First-principles data

Calculations on C<sub>6</sub>H<sub>18</sub>Cr<sub>2</sub>N<sub>12</sub> [R-3] with r²SCAN+rVV10 yield an atomic volume of 10.0 Å3/atom.
With PBEsol, we obtain for NaTiSe<sub>2</sub> [C2/c] (remark: doubtful: it relaxed to a cell whose proportions differ from the given one's by over 8%) an E<sub>form</sub> of -1.05 eV/atom.
Calculations on V<sub>2</sub>FePt<sub>9</sub> [P4/mmm] with PBEsol yield an E<sub>form</sub> of -0.37 eV/atom.
With PET-OMat-S (machine-learned potential), we obtain for TiPt<sub>2</sub>Si<sub>6</sub> [P-3m1] an arithmetic mean of the Voigt and Reuss shear moduli of 38.53 GPa, a Hill-averaged Young's modulus of 104.7 GPa, a C<sub>11</sub> of 165.6 GPa, a C<sub>12</sub> of 99.14 GPa, a C<sub>13</sub> of 88.35 GPa and a C<sub>33</sub> of 242.7 GPa.
With N12, we obtain for FeCoSi [Pnma] a theoretical E<sub>gap</sub> of 0.00 eV.
With r²SCAN+D3(BJ), we obtain for HfTaSe<sub>4</sub> [P-3m1] (on the lattice of TaPtSe4) a mean NN distance of 2.615 Å and a mean distance d<sub>avg</sub> of the 6 nearest atoms from the Hf site of 2.626 Å.
With r2SCAN, we obtain for TaP (tantalum phosphide) [Cmcm] an atomic volume of 15.5 Å3/atom.
With PET-OMAD-S+D3(BJ) (machine-learned potential), we obtain for C5H4N2O2 [P21/m] a lowest optical phonon frequency at Γ (imaginary shown as negative) of 40.93 cm-1.
Calculations on ZrTiSiGe [Pmmm] with MACE-MPA-0 (machine-learned potential) yield an atomic volume of 17.2 Å3/atom.
With PBEsol, we obtain for Gd<sub>3</sub>TiO [P-4m2] (remark: doubtful) a near-Fermi-level density of states (DOS, window half-width ≈ 0.4 eV) of 1.144 states/eV per atom, an arithmetic mean of the Voigt and Reuss shear moduli of 42.65 GPa, a Hill-averaged Young's modulus of 107.8 GPa, a C<sub>11</sub> of 118.8 GPa, a C<sub>12</sub> of 49.48 GPa and a C<sub>13</sub> of 55.17 GPa.
With PBEsol, we obtain for NbMoB2 [Amm2] a near-Fermi-level density of states (DOS, window half-width ≈ 0.2 eV) of 0.386 states/eV per atom, a ⟨v<sub>F</sub>⟩ of 5.538 10⁵ m/s, an arithmetic mean of the Voigt and Reuss shear moduli of 204.8 GPa, a Hill-averaged Young's modulus of 501.3 GPa, a VRH Poisson's ratio of 0.224 and a longitudinal acoustic velocity (polycrystalline average) of 8.380 km/s.
Calculations on Co<sub>2</sub>AgCu<sub>2</sub>In [P3m1] with MS-B86bl yield a net spin moment of 0.51 μ_B/atom.
Calculations on MgCN<sub>2</sub> (magnesium cyanamide) [R-3m] (-2% uniaxial strain along [0001]) with r2SCAN yield an atomic volume of 10.8 Å3/atom.
Calculations on Ga<sub>2</sub>Al<sub>5</sub>As<sub>4</sub>Bi<sub>3</sub> [R3m] with r2SCAN yield a bulk modulus K of 58 GPa.
Calculations on CdP<sub>2</sub> (cadmium diphosphide) [R3m] with LDA yield a near-Fermi-level density of states (DOS, window half-width ≈ 0.2 eV) of 0.099 states/eV per atom.
Calculations on NbV<sub>4</sub>Au<sub>5</sub> [P4/mmm] with PBEsol yield an atomic volume of 15.2 Å3/atom.
With rigid-ion Morse (force field), we obtain for Mg<sub>2</sub>TiO<sub>4</sub> (magnesium orthotitanate) [Imma] (-2.4% biaxial strain in the (010) plane) an E<sub>strained</sub> − E<sub>unstrained</sub> of 11.12 meV/atom and a mean in-plane stress σ<sub>∥</sub> (positive = tensile) of -6.919 GPa.
With TASK, we obtain for SrMgSi [Pnma] a theoretical direct band gap of 0.593 eV.
With PBEsol, we obtain for ScZrFeGe<sub>2</sub> [C2/m] (remark: without LO-TO splitting) a maximum zone-center phonon frequency (no LO-TO splitting) of 340 cm-1.
Calculations on Sc<sub>2</sub>TaCo [Imm2] with OFR2 yield an E<sub>form</sub> of -0.04 eV/atom.
Calculations on Cu<sub>2</sub>C<sub>3</sub>S<sub>3</sub> [P-1] with SOGGA yield a near-Fermi-level density of states (DOS, window half-width ≈ 0.4 eV) of 0.229 states/eV per atom.
Calculations on CaO2 [Pna21] with DD-r²SCANH yield a theoretical direct band gap of 7.433 eV.
Calculations on In<sub>3</sub>Se<sub>2</sub>S [P3m1] with SG4 yield a m<sub>h</sub>* (harmonic average over directions) of 0.165 m₀.
With PBEsol, we obtain for YIrP [P-6m2] a lowest optical phonon frequency at Γ (imaginary shown as negative) of 116.5 cm-1.